According to HSE06, an O vacancy holding one H (charge 0; as H on metal; the missing O was bonded to 2 In and 1 Zn; nearest metals In at 1.8 Å, In at 1.9 Å, Zn at 2.2 Å, Zn at 2.5 Å and In at 3.5 Å) in low-density amorphous structure of InGaZnO$_{4}$ at 5.24 grams per cubic centimetre (remark: not checked against measurements; a learned potential made the glass) has an energy relative to the average of the two neighboring charge states (positive if this form is never stable) of 1.22 eV.